DFT results

Q: What does LAK ΔSCF on r2SCAN geometries give for an In atom (neighbours O at 2.06, 2.08, 2.08 and 2.09 Å; nearest metal In at 3.16 Å; 2.26 Å from the defect) at an O vacancy (charge +2; the missing O was bonded to 1 In, 1 Ga and 1 Zn; nearest metals Ga at 2.0 Å, Zn at 2.1 Å, In at 2.3 Å, Ga at 2.6 Å and Ga at 3.3 Å) in amorphous InGaZnO4 of low density (5.53 g/cm³) (remark: not checked against measurements; a learned potential made the glass; includes a lasting rearrangement of the glass; without the cell's charged background, about 0.2 eV higher per unit of positive charge)?
A: The In 3d BE shift vs. mean In BE of the defect-free film is 0.74 eV.